Calculated properties

formula & symmetry & case & method & remark & ²⁷Al Fermi contact coupling A_iso [MHz] & ²⁷Al anisotropic hyperfine constant b (A∥ = a + 2b) [MHz] \\
\hline
wurtzite AlN & P63mc & O on N's site next to Zn on Al's site, charge +1, spin 1/2, about Cs symmetry, nucleus: Al with 4 N at 1.87 to 1.91 Å, 1.91 Å from the atom with the most spin, mean of 2 alike & HSE06 & the isotropic part lacks core polarization & -22.0 & 0.83 \\
corundum (Al2O3) & - & defect pair of carbon replacing oxygen and magnesium replacing aluminum, charge -1, spin 1, about C1 symmetry, nucleus: Al with 5 O at 1.87 to 2.01 Å and 1 C at 1.90 Å, 1.9 Å from the atom with the most spin & HSE06 & the isotropic part lacks core polarization & -26.5 & 1.39 \\